Computed values

- GaSb (space group F-43m) doped with Zn to 1.1×10²¹ cm⁻³ (6.25% substitution of Ga), regular array of uncharged dopant atoms, r2SCAN+rVV10-optimized cell of the undoped host, spin-orbit effects omitted: DFT (r2SCAN) (remark: not checked against measurements) L-valley energy relative to the conduction band minimum in the undoped host 0.195 eV, doping-induced shift of the L valley relative to the conduction band edge -0.026 eV, position of the conduction band's Δ minimum (k = 0.81 ΓX) with respect to E_c before doping 0.559 eV, change in E_valley − E_c on doping for the conduction valley at k = 0.81 ΓX -0.041 eV
- F-43m GaSb host with carbon incorporated at 3.12% of the gallium lattice positions (5.5×10²⁰ cm⁻³), regular array of uncharged dopant atoms, r2SCAN+rVV10-optimized cell of the undoped host, spin-orbit effects omitted: DFT (r2SCAN) (remark: not checked against measurements; its carriers are neither clearly free nor bound) L-valley energy relative to the conduction band minimum in the undoped host 0.194 eV, position of the conduction band's Δ minimum (k = 0.81 ΓX) with respect to E_c before doping 0.557 eV
- F-43m GaP host with germanium incorporated at 1.56% of the gallium lattice positions (3.9×10²⁰ cm⁻³), periodic charge-neutral doping, pristine r2SCAN lattice constants, SOC not included: TASK on r2SCAN geometries (remark: not checked against measurements; its carriers are neither clearly free nor bound) L-valley energy relative to the conduction band minimum in the undoped host 0.232 eV, energy of the zone-centre electron valley measured from the conduction-band edge, without doping 0.797 eV